Calculated properties

- Pd₃Hf (Pm3̄m): BEEF-vdW density of states within about 0.2 eV of the Fermi energy 0.396 states/eV per atom, average Fermi velocity 2.275 10⁵ m/s, G_VRH 79.18 GPa, aggregate Young's modulus Y (VRH) 205.2 GPa, elastic constant C11 252.0 GPa, elastic constant C12 125.4 GPa
- V5Ir (Cmmm), -1.5% biaxial strain in the (100) plane: r2SCAN meta-GGA density of states within about 0.2 eV of the Fermi energy 0.681 states/eV per atom, mean in-plane stress (negative in compression) -5.805 GPa